DFT results

According to BLYP, monoclinic AgAl5 (No. 10) has a mean density of states in a window of roughly ±0.4 eV centred on EF of 0.349 states/eV per atom.
According to PBE, orthorhombic Ti4TaNb2Al9 (No. 47) has a mean density of states in a window of roughly ±0.4 eV centred on EF of 0.609 states/eV per atom.
According to PBE, trigonal FeCoSi (No. 164) (under -1.2% of biaxial strain in the (0001) plane (on the ordered crystal's own axes)) has a mean density of states in a window of roughly ±0.4 eV centred on EF of 0.651 states/eV per atom, a spin polarisation near the Fermi level of -14.05 % and a largest on-site spin moment of 2.672 Bohr magnetons.
At the LDA level, trigonal SnGeSi (No. 156) shows a mean density of states in a window of roughly ±0.4 eV centred on EF of 0.079 states/eV per atom.
According to optB88-vdW, a Ti-on-Hf substitution (Ti_Hf) in rock-salt hafnium carbide (No. 225) (1 in 16) has a mean density of states in a window of roughly ±0.4 eV centred on EF of 0.142 states/eV per atom.
According to PBEsol, Mn substituting for Fe (12-fold site) in Fe2As (P4/nmm) (1 in 16) has a mean density of states in a window of roughly ±0.4 eV centred on EF of 1.011 states/eV per atom, a spin polarisation near the Fermi level of -53.11 %, a net spin magnetic moment per cell of 26.02 Bohr magnetons and a largest on-site spin moment of 2.142 Bohr magnetons.
At the vdW-DF-C09 level, orthorhombic Ba2ZrTaO6 (No. 65) shows a mean density of states in a window of roughly ±0.4 eV centred on EF of 0.189 states/eV per atom.
According to r2SCAN, a neutral Zr vacancy in ZrTiSi2 (Pmc21) (32-atom cell) has a mean density of states in a window of roughly ±0.4 eV centred on EF of 0.439 states/eV per atom.